ilmenite-type LiTaO3 (space group R-3)
functional: MACE-MPA-0 (machine-learned potential)
ΔEf: -2.84 eV/atom
measured: LiTaO3 (hexagonal, R3c): formation enthalpy = -1419.2 kJ/mol (298 K)

Mn3Sn (space group P63/mmc)
functional: LDA
remark: doubtful
N(E) within ~0.2 eV of EF: 1.311 states/eV per atom
spin polarisation near the Fermi level: 55.41 %

Hf3WC4 (space group R-3m), neutral W vacancy, 32-atom cell
functional: PBE
N(E) within ~0.4 eV of EF: 0.244 states/eV per atom

Ta2NbCN2 (space group Amm2)
functional: PET-MAD-S 1.6 (machine-learned potential)
ΔEf: -1.02 eV/atom